Computed values

At the r2SCAN meta-GGA level, Pr2RuZn4 [P4/nmm] shows a ratio of the second-greatest to the greatest of the three principal plasma energies of 0.97, a share of sunlight that a flat surface absorbs of 44 %, a transmittance of daylight through a film 10 nm thick of 17 %, a plasmonic quality −ε1/ε2 at 633 nm of 0.00, a reflectance at 633 nm of 58 % and a contrast of the reflectance between polarisations at 633 nm of 1 points.

According to r2SCAN meta-GGA, Nb₃WTe₇Se [R3m] has a ratio of the second-greatest to the greatest of the three principal plasma energies of 1, a share of sunlight that a flat surface absorbs of 63 %, a transmittance of daylight through a film 10 nm thick of 31 %, a plasmonic quality −ε1/ε2 at 633 nm of 0.00, a reflectance at 633 nm of 39 % and a contrast of the reflectance between polarisations at 633 nm of 3 points.

At the r2SCAN meta-GGA level, PdCu₃Be₄ [I4/mmm] shows a ratio of the second-greatest to the greatest of the three principal plasma energies of 1, a share of sunlight that a flat surface absorbs of 13 %, a transmittance of daylight through a film 10 nm thick of 52 %, a plasmonic quality −ε1/ε2 at 800 nm of 5.32, a reflectance at 800 nm of 94 % and a contrast of the reflectance between polarisations at 800 nm of 1 points.

At the r2SCAN meta-GGA level, Zr₂CN [Fd3̄m] shows a ratio of the second-greatest to the greatest of the three principal plasma energies of 1, a share of sunlight that a flat surface absorbs of 42 %, a transmittance of daylight through a film 10 nm thick of 72 %, a plasmonic quality −ε1/ε2 at 633 nm of 0.45, a reflectance at 633 nm of 38 % and a contrast of the reflectance between polarisations at 633 nm of 0 points.

According to r2SCAN meta-GGA, Pr₂ZnGe₄ [Pnma] has a ratio of the second-greatest to the greatest of the three principal plasma energies of 0.85, a share of sunlight that a flat surface absorbs of 42 %, a transmittance of daylight through a film 10 nm thick of 20 %, a plasmonic quality −ε1/ε2 at 633 nm of 0.00, a reflectance at 633 nm of 58 % and a contrast of the reflectance between polarisations at 633 nm of 8 points.

At the r2SCAN meta-GGA level, YGe₃ [Cmmm] shows a ratio of the second-greatest to the greatest of the three principal plasma energies of 0.96, a share of sunlight that a flat surface absorbs of 35 %, a transmittance of daylight through a film 10 nm thick of 27 %, a plasmonic quality −ε1/ε2 at 633 nm of 0.45, a reflectance at 633 nm of 65 % and a contrast of the reflectance between polarisations at 633 nm of 26 points.

At the r2SCAN meta-GGA level, ordered Ta₀.₅Nb₀.₅Re [Fm3̄m] shows a ratio of the second-greatest to the greatest of the three principal plasma energies of 1, a share of sunlight that a flat surface absorbs of 40 %, a transmittance of daylight through a film 10 nm thick of 16 %, a plasmonic quality −ε1/ε2 at 633 nm of 0.09, a reflectance at 633 nm of 64 % and a contrast of the reflectance between polarisations at 633 nm of 0 points.

According to r2SCAN meta-GGA, Pr2RuCd4 [P4/nmm] (remark: only rough, in a semimetal) has a ratio of the second-greatest to the greatest of the three principal plasma energies of 1.

At the r2SCAN+rVV10 level, GeMo2O6 [P42/mnm] (remark: only rough, in a semimetal) shows a ratio of the second-greatest to the greatest of the three principal plasma energies of 1.

At the r2SCAN meta-GGA level, Ta5Se8 [P-3m1] shows a ratio of the second-greatest to the greatest of the three principal plasma energies of 1, a share of sunlight that a flat surface absorbs of 49 %, a transmittance of daylight through a film 10 nm thick of 47 %, a plasmonic quality −ε1/ε2 at 633 nm of 0.09, a reflectance at 633 nm of 48 % and a contrast of the reflectance between polarisations at 633 nm of 15 points.

At the r2SCAN meta-GGA level, C14 Laves phase CaCd₂ shows a ratio of the second-greatest to the greatest of the three principal plasma energies of 1, a share of sunlight that a flat surface absorbs of 28 %, a transmittance of daylight through a film 10 nm thick of 30 %, a plasmonic quality −ε1/ε2 at 800 nm of 0.92, a reflectance at 800 nm of 75 % and a contrast of the reflectance between polarisations at 800 nm of 6 points.

At the r2SCAN meta-GGA level, PbBiTe2 [R-3m] shows a ratio of the second-greatest to the greatest of the three principal plasma energies of 0.67, a share of sunlight that a flat surface absorbs of 30 %, a transmittance of daylight through a film 10 nm thick of 9 %, a plasmonic quality −ε1/ε2 at 532 nm of 0.94, a reflectance at 532 nm of 77 % and a contrast of the reflectance between polarisations at 532 nm of 2 points.

According to r2SCAN meta-GGA, Y2Ge3 [Immm] has a ratio of the second-greatest to the greatest of the three principal plasma energies of 0.64, a share of sunlight that a flat surface absorbs of 44 %, a transmittance of daylight through a film 10 nm thick of 20 %, a plasmonic quality −ε1/ε2 at 633 nm of 0.00, a reflectance at 633 nm of 54 % and a contrast of the reflectance between polarisations at 633 nm of 23 points.

At the r2SCAN meta-GGA level, CuAl₆Ge₂ [P6̄2m] shows a ratio of the second-greatest to the greatest of the three principal plasma energies of 0.81, a share of sunlight that a flat surface absorbs of 23 %, a transmittance of daylight through a film 10 nm thick of 8 %, a plasmonic quality −ε1/ε2 at 633 nm of 0.37, a reflectance at 633 nm of 71 % and a contrast of the reflectance between polarisations at 633 nm of 4 points.

According to r2SCAN meta-GGA, Hf₇C₅Cl₄ [P3m1] has a ratio of the second-greatest to the greatest of the three principal plasma energies of 1, a share of sunlight that a flat surface absorbs of 59 %, a transmittance of daylight through a film 200 nm thick of 0.00 %, a plasmonic quality −ε1/ε2 at 555 nm of 0.00, a reflectance at 555 nm of 31 % and a contrast of the reflectance between polarisations at 555 nm of 1 points.

According to r2SCAN meta-GGA, PtGe₄ [Ccce] has a ratio of the second-greatest to the greatest of the three principal plasma energies of 0.86, a share of sunlight that a flat surface absorbs of 35 %, a transmittance of daylight through a film 10 nm thick of 12 %, a plasmonic quality −ε1/ε2 at 633 nm of 0.03, a reflectance at 633 nm of 64 % and a contrast of the reflectance between polarisations at 633 nm of 4 points.